First-principles data

monoclinic C₃H₄N₄O [P2₁/c, No. 14] was studied in r2SCAN+rVV10, where its closest H–N contact distance equals 1.02 Å, its closest C–H contact distance equals 1.08 Å, its closest C–O contact distance equals 1.25 Å and its closest C–N contact distance equals 1.32 Å.
Within r2SCAN+rVV10, tetragonal CaLaP [I4/mmm, No. 139] is found to have a closest Ca–P contact distance of 3.04 Å and a closest La–P contact distance of 3.10 Å.
Within r2SCAN meta-GGA, tetragonal CsNdNb₂O₇ [P4/mmm, No. 123] is found to have a closest Nb–O contact distance of 1.78 Å, a closest Nd–O contact distance of 2.65 Å and a closest Cs–O contact distance of 3.21 Å.
Within r2SCAN meta-GGA, trigonal ZrCrAs₂ [P-3m1, No. 164] is found to have a closest Cr–As contact distance of 2.57 Å and a closest Zr–As contact distance of 2.75 Å.
Within r2SCAN+rVV10, monoclinic FrAgAu₂S₂ [C2/m, No. 12] is found to have a closest Au–S contact distance of 2.33 Å, a closest Ag–S contact distance of 2.40 Å and a closest Fr–S contact distance of 3.62 Å.
rhombohedral Na₄DyPu₃S₈ [R-3m, No. 166] was studied in r2SCAN meta-GGA, where its closest Dy–S contact distance equals 2.76 Å, its closest Pu–S contact distance equals 2.80 Å and its closest Na–S contact distance equals 2.93 Å.
Within r2SCAN meta-GGA, CuAu6In [Amm2] is found to have a closest Cu–Au contact distance of 2.77 Å and a closest Au–In contact distance of 2.82 Å.
Within r2SCAN meta-GGA, monoclinic RuGe₂ [C2/m, No. 12] is found to have a nearest-neighbour Ge–Ge distance of 2.41 Å and a closest Ru–Ge contact distance of 2.49 Å.